formula & symmetry & case & functional & remark & result \\
\hline
trigonal TaSnS$_{2}$Se$_{2}$ & P3m1 & chlorine atom occupying a selenium lattice site (ClSe) (next to 3 Ta), 25% Cl & rSCAN & - & density of states N(E) averaged over approximately E$_{F}$ ± 0.4 eV 0.324 states/eV per atom \\
HfZr2TiSi4 & Pm & neutral Hf vacancy, 32-atom cell & r2SCAN+D3(BJ)-ATM & - & density of states N(E) averaged over approximately E$_{F}$ ± 0.4 eV 0.396 states/eV per atom \\
Zr2N & P42/mnm & neutral O interstitial, 24-atom cell & DFT-PBEsol & - & density of states N(E) averaged over approximately E$_{F}$ ± 0.4 eV 0.489 states/eV per atom \\
trigonal ZrSnS$_{3}$Te & P3m1 & - & DFT (LDA) & - & density of states N(E) averaged over approximately E$_{F}$ ± 0.4 eV 0.257 states/eV per atom \\
trigonal In$_{3}$NPAs & P3m1 & - & LAK & - & density of states N(E) averaged over approximately E$_{F}$ ± 0.4 eV 0.076 states/eV per atom \\
W12TaMo & P-1 & - & SCAN & - & density of states N(E) averaged over approximately E$_{F}$ ± 0.4 eV 0.402 states/eV per atom \\
LiNbO3-type manganese metastannate & - & bismuth atom occupying a tin lattice site (BiSn), 1 in 8 & DFT-PBEsol & doubtful & density of states N(E) averaged over approximately E$_{F}$ ± 0.4 eV 0.190 states/eV per atom; DOS spin polarization near E$_{F}$ -31.31 % \\
hexagonal rhenium diboride & P6$_{3}$/mmc & - & optB88-vdW & - & density of states N(E) averaged over approximately E$_{F}$ ± 0.4 eV 0.227 states/eV per atom \\
orthorhombic NiAl$_{3}$ (nickel trialuminide) & Cmmm & neutral vacancy on the aluminum sublattice (VAl) (next to 10 Al and 2 Ni), 32-atom cell & DFT (r2SCAN) & - & density of states N(E) averaged over approximately E$_{F}$ ± 0.4 eV 0.409 states/eV per atom \\
rhombohedral Au$_{5}$Sn & R32 & neutral vacancy on the gold sublattice (VAu) (next to 9 Au and 3 Sn), 24-atom cell & DFT-PBE & - & density of states N(E) averaged over approximately E$_{F}$ ± 0.4 eV 0.298 states/eV per atom \\
orthorhombic CoNiB & Fmmm & - & LAK & - & density of states N(E) averaged over approximately E$_{F}$ ± 0.4 eV 0.651 states/eV per atom; DOS spin polarization near E$_{F}$ -52.23 %; maximum local spin moment 1.591 Bohr magnetons \\
hexagonal TaMoS$_{4}$ & P$\bar{6}$m2 & arsenic atom occupying a sulfur lattice site (AsS) (next to 3 Mo), 1 in 36 & DFT (LDA) & doubtful & density of states N(E) averaged over approximately E$_{F}$ ± 0.4 eV 0.392 states/eV per atom \\
monoclinic CaMn$_{2}$Si$_{4}$O$_{12}$ & C2 & neutral vacancy on the oxygen sublattice (VO) (site 2 of 6), 38-atom cell & DFT (r2SCAN) & - & density of states N(E) averaged over approximately E$_{F}$ ± 0.4 eV 0.016 states/eV per atom; total spin magnetic moment of the cell 16 Bohr magnetons; maximum local spin moment 3.274 Bohr magnetons \\
tetragonal IrPd$_{2}$NiGe$_{2}$ & P$\bar{4}$m2 & neutral vacancy on the palladium sublattice (VPd), 24-atom cell & DFT-PBE & - & density of states N(E) averaged over approximately E$_{F}$ ± 0.4 eV 0.434 states/eV per atom \\
beta-MoGe2 & I4/mmm & W substituting for Mo, under +1% of biaxial strain in the (001) plane, 1 in 9 & DFT-PBE & - & density of states N(E) averaged over approximately E$_{F}$ ± 0.4 eV 0.243 states/eV per atom \\
orthorhombic Pt$_{2}$GeSi & Pmma & neutral vacancy on the platinum sublattice (VPt) (next to 2 Ge and 4 Si), 32-atom cell & DFT (r2SCAN) & - & density of states N(E) averaged over approximately E$_{F}$ ± 0.4 eV 0.210 states/eV per atom \\
orthorhombic Ta$_{3}$Nb$_{3}$Sn$_{2}$ & Pmm2 & zirconium atom occupying a tantalum lattice site (ZrTa) (site 2 of 2), 16.7% Zr & DFT (LDA) & doubtful & density of states N(E) averaged over approximately E$_{F}$ ± 0.4 eV 1.046 states/eV per atom \\
trigonal AgCuAl$_{3}$ & P3m1 & lead atom occupying a silver lattice site (PbAg), 1 in 6 & WC & - & density of states N(E) averaged over approximately E$_{F}$ ± 0.4 eV 0.299 states/eV per atom \\
monoclinic CoPt$_{2}$NiSi$_{4}$ & Pm & - & DFT (LDA) & - & density of states N(E) averaged over approximately E$_{F}$ ± 0.4 eV 0.308 states/eV per atom \\
trigonal SnSi$_{2}$Ge$_{3}$ & P3m1 & neutral tin self-interstitial (Sn$_\text{i}$), 24-atom cell & DFT (r2SCAN) & - & density of states N(E) averaged over approximately E$_{F}$ ± 0.4 eV 0.243 states/eV per atom \\
TiSi2-type titanium digermanide & - & aluminum atom occupying a germanium lattice site (AlGe), 1 in 24 & r2SCAN+D3(BJ) & - & density of states N(E) averaged over approximately E$_{F}$ ± 0.4 eV 0.365 states/eV per atom \\
B2 AlCo & Pm-3m & - & DFT-PBE & doubtful & density of states N(E) averaged over approximately E$_{F}$ ± 0.4 eV 0.442 states/eV per atom \\
hexagonal KAu$_{4}$In$_{6}$ & P$\bar{6}$m2 & - & LAK & - & density of states N(E) averaged over approximately E$_{F}$ ± 0.4 eV 0.309 states/eV per atom \\
trigonal Ta$_{3}$Nb$_{2}$VN$_{6}$ & P3 & neutral vacancy on the niobium sublattice (v$_\text{Nb}$) (6-fold site), 36-atom cell & revPBE & - & density of states N(E) averaged over approximately E$_{F}$ ± 0.4 eV 0.255 states/eV per atom \\